Simulation summary

Cd3HgTe4 (space group R3m), As substituting for Te (site 1 of 4), 1 in 16 by PBE+D3(BJ) (remark: doubtful) => total spin magnetic moment of the cell 0.001 μ_B, maximum site-projected spin moment 0.000 μ_B
orthorhombic CuSrO$_2$(0 0 1) surface, t$_{film}$ = 4.0 Å by PBEsol => ionization energy 4.3 eV
K (elemental potassium) (space group Im$\bar{3}$m, #229), substitutional Ba impurity (BaK), 1 in every 32 substituted by WC => density of states within about 0.4 eV of the Fermi energy 0.745 states/eV per atom
Ti4CN3 (space group P4/mmm), (110) surface, 4.2 Å film by PET-OMat-S (machine-learned potential) => surface energy γ 1.4 J m⁻²
MoNiP (space group P-62m) by revPBE => density of states within about 0.4 eV of the Fermi energy 0.656 states/eV per atom
Bi$_4$Ag$_4$Se$_7$S (space group R3m, #160), neutral Ag vacancy defect (VAg) (next to 1 S and 5 Se), 32-atom simulation cell by PBEsol => average outward movement of the atoms coordinating the defect site 0.068 Å, largest displacement of a host atom 0.173 Å
SrCdSi3 (space group I4mm), (100) surface, 9.3 Å film by r2SCAN+D4 (remark: doubtful: it includes the strain energy of another functional's geometry) => surface energy γ 0.7 J m⁻²
BiSb$_5$Se$_2$Te$_7$ (space group Cm, #8), atomically thin sheet, 1 layer thick by rev-vdW-DF2 (remark: doubtful) => conduction band minimum below the vacuum level 4.7 eV